DFT results

* CaAuBi in Cmc21, Pb substituting for Au, 1 in 8: PBEsol substitution energy 1.92 eV
* SrPtAl2 in R-3m, (11-20) facet, slab thickness = 8.6 Å: MGGAC (remark: doubtful) density of states within about 0.2 eV of the Fermi level 0.595 states/eV per atom
* TiNb3 in Fm-3m, neutral antisite Ti on the Nb sublattice (next to 8 Nb), 32-site supercell, μ_Ti at the Ti-rich limit: PBEsol formation energy 0.15 eV
* Cs3Cl2Br in P-3m1, (10-10) surface, 12.8 Å film: LDA ionization potential 5.30 eV
* K2HOBr in P2_1/m, (100) facet, slab thickness = 6.3 Å: HSE06 ionization potential 5.54 eV
* ScRu2P2 in I4/mmm, neutral Ar interstitial, 25-atom supercell, elemental reference states: PET-OMat-S (machine-learned potential) formation energy 7.47 eV
* MgLaPd2Ge2, (10-10)-oriented film, film thickness ~8 Å, plane indexed on the ordered lattice, Ni replacing the outermost Pd atoms: PBEsol mean distance to the nearest neighbour 2.503 Å, height between the outermost atoms 6.022 Å, distance from a replaced site to the nearest atom of the rest of the film 2.257 Å
* Zr2N in I41/amd, (001) surface, 11.9 Å film: PBEsol work function 3.26 eV
* CaC2N2S2 in P-1, Pb substituting for Ca, substituted fraction x = 1/6: r²SCAN-L theoretical widest gap near the Fermi level 3.285 eV, theoretical gap between filled and empty levels 3.285 eV
* Sc4RuPd3 in P4/mmm, (110) facet, slab thickness = 9.1 Å: PBEsol work function 3.86 eV
* diniobium carbide, (010)-oriented film, around 8 angstroms thick, outermost niobium swapped out for titanium: PBEsol theoretical band gap 0.00 eV
* Mg2TiGa in P4/mmm, neutral missing Ti atom, 32-atom host supercell: LDA density of states within about 0.4 eV of the Fermi level 0.591 states/eV per atom
* CaY3 in P6_3/mmc: SevenNet-l3i5 (machine-learned potential) formation energy 0.10 eV/atom
* Y2Pt3AgGe4 in P-4m2, neutral missing Pt atom (4-fold site), 30-atom supercell, elemental reference states: rMS-RPBEl (remark: doubtful: it includes the strain energy of another functional's geometry) formation energy 2.02 eV
* Ga4PAs3 in Cm, C substituting for As (site 6 of 6), substituted fraction x = 1/12: r²SCAN+SOC (remark: doubtful: it includes the strain energy of another functional's geometry) substitution energy 2.72 eV
* Cd7ZnS2Se6 in Pm, As substituting for S (next to 3 Cd and 1 Zn), substituted fraction x = 1/4: PBEsol (remark: doubtful) theoretical widest gap near the Fermi level 0.257 eV
* ScZrPtPd in F-43m, (110) surface, 7.0 Å film: HSE06 density of states within about 0.2 eV of the Fermi level 0.410 states/eV per atom
* Hf3SnN2 in P63/mmc, neutral Sn-on-Hf antisite (6-fold site), 36-atom cell, from the pure elements: HSE06 (remark: doubtful: it includes the strain energy of another functional's geometry) formation energy 7.13 eV
* NbIr in P2_1/m: PBEsol+DMFT theoretical band gap 0.00 eV [lab value: NbIr (phase not stated): band gap = 0 eV (a metal, no gap)]
* Y6CoBiSb in P-6: PBEsol volume 26.2 Å³/atom
* WTiSi3C5 in P3m1, N substituting for C (next to 1 Si and 3 Ti), substituted fraction x = 1/20: GAM (remark: doubtful: the cells may differ in a second way, such as a distortion that only some of them made, so their differences needn't come from the stated change) substitution energy -2.43 eV
* TaMnNi5Rh in Pmmm: MACE-MPA-0 (machine-learned potential) volume 12.5 Å³/atom
* Ti3MoRh2 in P4/mmm, Zr substituting for Ti (8-fold site), 1 in 12: PBEsol density of states within about 0.4 eV of the Fermi level 0.759 states/eV per atom
* LaYAgZn in F-43m, Au substituting for Ag, 1 in 8: BEEF-vdW density of states within about 0.4 eV of the Fermi level 1.067 states/eV per atom
* Mg9AlPd4Cu2 in Cm, dopant pair: middle: LDA (remark: doubtful: it includes the strain energy of another functional's geometry) interaction energy of the pair (negative for attraction) 0.013 eV
* Mo2IrCo in P4/mmm, (110) surface, 7.6 Å film: HSE06 work function 4.56 eV
* GaSBr in Pmn2_1, freestanding sheet, 2L: TASK ionization potential 7.13 eV
* CoNi3Cu2, (0001) film, about 12 Å thick, with Pt for the outermost Ni: MS1 density of states within about 0.2 eV of the Fermi level 0.697 states/eV per atom, largest spin moment on one atom 1.922 μB
* Ag2ClBr in I-42d: GFN1-xTB (tight binding) bulk modulus 39 GPa
* TaW3 in Immm: EAM (force field) volume 16.3 Å³/atom
* Pt3B in P222_1, Ga substituting for B, substituted fraction x = 1/8: HISS density of states within about 0.4 eV of the Fermi level 0.341 states/eV per atom
* CmO2 in Fm-3m: SCAN+rVV10 largest spin moment on one atom 6.185 μB